Computed values

gas-phase reaction TiCp2F2 → TiCp2F + F / a collision-limit estimate on PBE0-D3(BJ) (remark: not checked against measurements) / log10 of the upper limit to the high-pressure-limit rate constant (s⁻¹) at 200 °C -30.6 / log10 of the upper limit to the high-pressure-limit rate constant (s⁻¹) at 300 °C -22.2 / log10 of the upper limit to the high-pressure-limit rate constant (s⁻¹) at 400 °C -16.3
the gas-phase reaction [Nb(NH2)5]2 → 2 Nb(NH2)5 / a collision-limit estimate on ωB97M(2)//PBE0-D3(BJ) (remark: not checked against measurements) / log10 of the upper limit to the high-pressure-limit rate constant (s⁻¹) at 200 °C 7.1 / log10 of the upper limit to the high-pressure-limit rate constant (s⁻¹) at 300 °C 9.6 / log10 of the upper limit to the high-pressure-limit rate constant (s⁻¹) at 400 °C 11.4
gas-phase reaction SiMe2(NMe2)2 → SiMe2(NMe2) + NMe2 / a collision-limit estimate on ωB97M(2)//PBE0-D3(BJ) (remark: not checked against measurements) / log10 of the upper limit to the high-pressure-limit rate constant (s⁻¹) at 200 °C -24.5 / log10 of the upper limit to the high-pressure-limit rate constant (s⁻¹) at 300 °C -16.7 / log10 of the upper limit to the high-pressure-limit rate constant (s⁻¹) at 400 °C -11.2
gas-phase reaction Y(NMe2)3 → Y(NMe2)2 + NMe2 / a collision-limit estimate on CCSD(T)//PBE0-D3(BJ) (remark: not checked against measurements) / log10 of the upper limit to the high-pressure-limit rate constant (s⁻¹) at 200 °C -18.8 / log10 of the upper limit to the high-pressure-limit rate constant (s⁻¹) at 300 °C -12.1 / log10 of the upper limit to the high-pressure-limit rate constant (s⁻¹) at 400 °C -7.4